Calculated properties

At the LDA level, a 2D form of monoclinic BiSb₃Te₆ in Cm, #8 (2 layers) shows an electron affinity of 4.38 eV.
According to PBE, a Ga_Sn center (next to 3 S and 3 Se) in a sheet of Sn₃S₂Se₄ (1 in 9) (remark: doubtful) has a net μ_spin per cell of 0.500 μB and a largest on-site spin moment of 0.056 μB.